Computed values

Crystal & Case & Theory & Result \\
\hline
gaseous MoOCl(OMe)⁺ & doublet, cation of: chloro(methoxo)oxomolybdenum & ωB97X-D3(BJ) & zero-point energy E$_{ZP}$ 1.273 eV; lowest harmonic vibrational wavenumber 58 cm^-1; ω$_{max}$ (harmonic) 3204 cm^-1 \\
gaseous Zn(MeCp)2⁻ & doublet, rearranged, anion of: bis(methylcyclopentadienyl)zinc & ωB97X-D3(BJ) & zero-point energy E$_{ZP}$ 5.988 eV \\
gaseous MoClBr2⁺ & triplet, cation of: dibromochloromolybdenum & ωB97X-D3(BJ) & zero-point energy E$_{ZP}$ 0.082 eV \\
gaseous Te(NMe2)2⁺ & doublet, cation of: bis(dimethylamido)tellurium & ωB97X-D3(BJ) & zero-point energy E$_{ZP}$ 4.490 eV \\
gaseous HfH4 & name: hafnium tetrahydride & ωB97X-D3(BJ) & zero-point energy E$_{ZP}$ 0.619 eV; lowest harmonic vibrational wavenumber 558 cm^-1; ω$_{max}$ (harmonic) 1803 cm^-1 \\
gaseous Ge(SiH3)2⁺ & doublet, cation of: bis(silyl)germanium & ωB97X-D3(BJ) & zero-point energy E$_{ZP}$ 1.342 eV \\
gaseous ZrCl4 & name: zirconium tetrachloride & ωB97X-D3(BJ) & zero-point energy E$_{ZP}$ 0.139 eV; lowest harmonic vibrational wavenumber 97 cm^-1; ω$_{max}$ (harmonic) 442 cm^-1 \\
gaseous GaMe2I⁺ & doublet, cation of: iododimethylgallium & ωB97X-D3(BJ) & zero-point energy E$_{ZP}$ 1.988 eV \\
gaseous Sn(tBu) & name: (tert-butyl)tin & ωB97X-D3(BJ) & zero-point energy E$_{ZP}$ 3.270 eV \\
gaseous RhCp(PF3)⁻ & doublet, anion of: (cyclopentadienyl)(trifluorophosphine)rhodium & ωB97X-D3(BJ) & zero-point energy E$_{ZP}$ 2.518 eV \\
gaseous InClBr2 & name: dibromochloroindium & ωB97X-D3(BJ) & zero-point energy E$_{ZP}$ 0.074 eV \\
gaseous AlMe2Cl⁻ & doublet, anion of: chlorodimethylaluminium (DMAC) & ωB97X-D3(BJ) & zero-point energy E$_{ZP}$ 1.945 eV \\
gaseous TiF(OH)3⁻ & doublet, anion of: fluorotrihydroxotitanium & ωB97X-D3(BJ) & zero-point energy E$_{ZP}$ 1.081 eV; lowest harmonic vibrational wavenumber 83 cm^-1; ω$_{max}$ (harmonic) 3894 cm^-1 \\
gaseous Nb(O)Me2 & name: dimethyloxoniobium & ωB97X-D3(BJ) & zero-point energy E$_{ZP}$ 1.951 eV \\
gaseous Ge(OH)4 & name: tetrahydroxygermane & ωB97X-D3(BJ) & zero-point energy E$_{ZP}$ 1.519 eV \\
gaseous Zr(NEt2)⁺ & triplet, rearranged, cation of: (diethylamido)zirconium & ωB97X-D3(BJ) & zero-point energy E$_{ZP}$ 3.785 eV \\